Simulation summary

With ωB97X-D3(BJ), we obtain for gaseous SnH2(py)⁺ (doublet, cation of: dihydrido(pyridine)tin) a Sn-H distance (center to ligand) of 1.707 Å, a Sn-N distance of 2.177 Å, a H-Sn-H angle of 118 degrees and a H-Sn-N angle of 99 degrees. Calculations on gaseous SnH3(OH)⁺ (doublet, cation of: trihydrido(hydroxo)tin) with ωB97X-D3(BJ) yield a Sn-H distance (center to ligand) of 1.679 Å, a Sn-O distance of 2.245 Å, a smallest H-Sn-H angle of 119 degrees, a largest H-Sn-H angle of 120 degrees, a smallest H-Sn-O angle of 91 degrees and a largest H-Sn-O angle of 99 degrees. With ωB97X-D3(BJ), we obtain for gaseous SnH2(vinyl)⁻ (singlet, anion of: dihydrido(vinyl)tin) a Sn-H distance (center to ligand) of 1.796 Å, a Sn-C distance (center to ligand) of 2.216 Å, a C-Sn-H angle of 94 degrees and a H-Sn-H angle of 92 degrees. With PBE0-D3(BJ), we obtain for gaseous SnH2(NCMe) (NCMe: acetonitrile) a Sn-H distance (centre to ligand) of 1.774 Å, a Sn-N distance (centre to ligand) of 2.346 Å, an intrinsic atomic orbital charge on the central Sn of 0.17 e and a Bader charge on the central Sn of 0.83 e. Calculations on gaseous SnH2(OH2) (name: aquadihydridotin) with ωB97X-D3(BJ) yield a Sn-H distance (center to ligand) of 1.776 Å, a Sn-O distance of 2.466 Å, a H-Sn-H angle of 91 degrees and a H-Sn-O angle of 81 degrees. Calculations on gaseous SnHF⁺ (doublet, cation of: fluorohydridotin) with ωB97X-D3(BJ) yield a Sn-H distance of 1.778 Å, a Sn-F distance of 1.871 Å and a F-Sn-H angle of 111 degrees. Calculations on gaseous SnH2(PH3)⁺ (doublet, cation of: dihydrido(phosphine)tin) with ωB97X-D3(BJ) yield a Sn-H distance (center to ligand) of 1.698 Å, a Sn-P distance of 2.583 Å, a H-Sn-H angle of 118 degrees and a H-Sn-P angle of 100 degrees. With PBE0-D3(BJ), we obtain for gaseous SnH3F a Sn-H distance (centre to ligand) of 1.703 Å, a Sn-F distance (centre to ligand) of 1.928 Å, an intrinsic atomic orbital charge on the central Sn of 1.06 e and a Bader charge on the central Sn of 1.73 e. With ωB97X-D3(BJ), we obtain for gaseous SnH2Br2⁺ (doublet, cation of: dibromodihydridotin) a Sn-H distance (center to ligand) of 1.672 Å, a Sn-Br distance (center to ligand) of 2.507 Å, a Br-Sn-Br angle of 71 degrees, a Br-Sn-H angle of 110 degrees and a H-Sn-H angle of 129 degrees. With ωB97X-D3(BJ), we obtain for gaseous SnH(NH2)3⁻ (doublet, anion of: triamidohydridotin) (remark: the ion is at best metastable) a Sn-H distance (center to ligand) of 1.865 Å, a shortest Sn-N distance (center to ligand) of 2.096 Å, a longest Sn-N distance (center to ligand) of 2.190 Å, a smallest H-Sn-N angle of 92 degrees, a largest H-Sn-N angle of 178 degrees and a smallest N-Sn-N angle of 89 degrees. With ωB97X-D3(BJ), we obtain for gaseous SnH3(NHtBu) (name: (tert-butylamido)trihydridotin) a Sn-H distance (center to ligand) of 1.705 Å, a Sn-N distance of 2.021 Å, a smallest H-Sn-H angle of 109 degrees, a largest H-Sn-H angle of 111 degrees, a smallest H-Sn-N angle of 105 degrees and a largest H-Sn-N angle of 113 degrees. Calculations on gaseous SnHCl3 (name: trichlorohydridotin) with ωB97X-D3(BJ) yield a Sn-H distance of 1.683 Å, a Sn-Cl distance (center to ligand) of 2.289 Å, a Cl-Sn-Cl angle of 107 degrees and a Cl-Sn-H angle of 111 degrees.